Calculated properties

crystal & space group & case & theory & remark & result \\
\hline
Ruddlesden-Popper Cs$_{2}$CdCl$_{4}$ & - & sulfur incorporated on the chlorine sublattice (SCl) & r²SCAN+rVV10, against HSE06's band edges & - & donor ionisation energy (E$_{C}$ − E$_{D}$) 2.96 eV; acceptor ionization energy of the dopant 2.37 eV; energy separation between the deepest defect level and the nearest band edge 2.18 eV \\
NaAlPo$_{2}$ & I4/mcm & hydrogen at an interstitial site ($\mathrm{H_{i}}$) & r²SCAN+rVV10, against HSE06's band edges & - & donor ionisation energy (E$_{C}$ − E$_{D}$) 0.53 eV; H$_{i}$ acceptor level above the VBM 0.91 eV; energy separation between the deepest defect level and the nearest band edge 0.53 eV \\
Rb$_{3}$W$_{2}$Br$_{9}$ & P6$_{3}$/m & hydrogen at an interstitial site ($\mathrm{H_{i}}$) & r²SCAN+rVV10, against HSE06's band edges & - & donor ionisation energy (E$_{C}$ − E$_{D}$) 1.28 eV; energy of the defect's acceptor level (E$_{VBM}$ = 0) 1.38 eV; energy separation between the deepest defect level and the nearest band edge 0.60 eV \\
Zn$_{2}$Ga$_{2}$S$_{5}$ & P$\bar{4}$ & phosphorus incorporated on the sulfur sublattice (PS) & r²SCAN+rVV10, against HSE06's band edges & - & donor ionisation energy (E$_{C}$ − E$_{D}$) 3.34 eV; acceptor ionization energy of the dopant 0.44 eV; energy separation between the deepest defect level and the nearest band edge 0.44 eV \\
RbIF$_{4}$ & I4/mcm & hydrogen at an interstitial site ($\mathrm{H_{i}}$) & r²SCAN+rVV10, against HSE06's band edges & - & donor ionisation energy (E$_{C}$ − E$_{D}$) 2.37 eV; H$_{i}$ acceptor level above the VBM 3.60 eV; energy separation between the deepest defect level and the nearest band edge 2.17 eV \\
LaWN3 & Ima2 & interstitial H & a hydrogen-like model (on r²SCAN's band mass) & a hydrogen-like estimate & donor ionisation energy (E$_{C}$ − E$_{D}$) 0.00 eV; energy separation between the deepest defect level and the nearest band edge 0.00 eV \\
Lu$_{2}$Te$_{3}$ & R$\bar{3}$ & hydrogen at an interstitial site ($\mathrm{H_{i}}$) & r²SCAN+rVV10, against HSE06's band edges & - & donor ionisation energy (E$_{C}$ − E$_{D}$) 0.97 eV; H$_{i}$ acceptor level above the VBM 0.52 eV; energy separation between the deepest defect level and the nearest band edge 0.52 eV \\
Cd$_{4}$SiTe$_{6}$ & Cc & hydrogen at an interstitial site ($\mathrm{H_{i}}$) & a hydrogen-like model (on r²SCAN+rVV10's band mass) & a hydrogen-like estimate & donor ionisation energy (E$_{C}$ − E$_{D}$) 0.02 eV; energy separation between the deepest defect level and the nearest band edge 0.02 eV \\
LiAlS$_{2}$ & P1 & phosphorus incorporated on the sulfur sublattice (PS) & r²SCAN, against HSE06's band edges & - & donor ionisation energy (E$_{C}$ − E$_{D}$) 3.21 eV; acceptor ionization energy of the dopant 1.44 eV; energy separation between the deepest defect level and the nearest band edge 1.44 eV \\
CsBa$_{3}$(N$_{3}$)Te$_{3}$ & P2/m & hydrogen at an interstitial site ($\mathrm{H_{i}}$) & r²SCAN, against HSE06's band edges & - & donor ionisation energy (E$_{C}$ − E$_{D}$) 1.45 eV; energy of the defect's acceptor level (E$_{VBM}$ = 0) 1.40 eV; energy separation between the deepest defect level and the nearest band edge 1.11 eV \\
Li$_{2}$ThTe$_{3}$ & R$\bar{3}$ & hydrogen at an interstitial site ($\mathrm{H_{i}}$) & r²SCAN+rVV10, against HSE06's band edges & - & donor ionisation energy (E$_{C}$ − E$_{D}$) 1.16 eV; H$_{i}$ acceptor level above the VBM 0.80 eV; energy separation between the deepest defect level and the nearest band edge 0.80 eV \\
Cu$_{2}$HfI$_{6}$ & C2 & hydrogen at an interstitial site ($\mathrm{H_{i}}$) & r²SCAN+rVV10, against HSE06's band edges & - & donor ionisation energy (E$_{C}$ − E$_{D}$) 1.10 eV; H$_{i}$ acceptor level above the VBM 1.45 eV; energy separation between the deepest defect level and the nearest band edge 0.88 eV \\
ordered Mg$_{0.5}$Zn$_{0.5}$Te & I$\bar{4}$2d & antimony incorporated on the tellurium sublattice (SbTe) & r²SCAN+rVV10, against HSE06's band edges & - & donor ionisation energy (E$_{C}$ − E$_{D}$) 2.79 eV; acceptor ionization energy of the dopant 0.97 eV; energy separation between the deepest defect level and the nearest band edge 0.97 eV \\
Pb2InI5 & I4/mcm & interstitial H & r²SCAN+rVV10, against HSE06's band edges & - & donor ionisation energy (E$_{C}$ − E$_{D}$) 0.80 eV; H$_{i}$ acceptor level above the VBM 1.61 eV; energy separation between the deepest defect level and the nearest band edge 0.80 eV \\
LiSr$_{2}$NI$_{2}$ & P$\bar{3}$m1 & tellurium incorporated on the iodine sublattice (TeI) & r²SCAN+rVV10, against HSE06's band edges & - & donor ionisation energy (E$_{C}$ − E$_{D}$) 2.34 eV; energy of the defect's acceptor level (E$_{VBM}$ = 0) 0.71 eV; energy separation between the deepest defect level and the nearest band edge 0.71 eV \\
Bi2WO6 & Pca21 & Pb on Bi's site & r²SCAN, against HSE06's band edges & - & donor ionisation energy (E$_{C}$ − E$_{D}$) 2.21 eV; energy of the defect's acceptor level (E$_{VBM}$ = 0) 1.14 eV; energy separation between the deepest defect level and the nearest band edge 1.14 eV \\